At the rev-vdW-DF2 level, the reaction RuCl4* → RuCl3* + Cl* on Al-terminated RuAl(100) precovered with 5.6 Cl per nm² (A = 1.07 nm²) (remark: the barrier may be too high, as the path starts above the reactants' lowest state; the layer rearranges into a higher form than its reference, and a lower one may exist; the search may have missed a lower arrangement of the layer) shows a Ru-Cl separation at the saddle point for the dissociating bond of 3.31 Å, a magnitude of the TS imaginary frequency with the slab atoms held fixed of 51 cm⁻¹, a net QTAIM charge on the adsorbate in the transition state of -2.52 e and a ZPVE correction to the forward barrier height of -0.02 eV.